Simulation summary

Formula  System  Functional  Remark  Core-level Hf 4f7/2 binding energy (from the vacuum level of the adsorbate-free surface, calibrated to one measured line) [eV]
hydroxylated m-HfO₂(001) slab with 7.6 bridge-bonded OH per nm² of surface  Hf atom (bonded to 3 N and 2 C, and to 2 O of the surface) of intact adsorbed HfCp(NMe2)3, coverage 0.95 per nm²  r2SCAN ΔSCF on r2SCAN+rVV10 geometries  its lab check passed, but had no case like this; partly dissociated, with a bond stretched by over 18%; its calibration, in a metal, may not carry over; at best metastable, as a reacted form is lower; less sure for a transition metal in a compound  20.70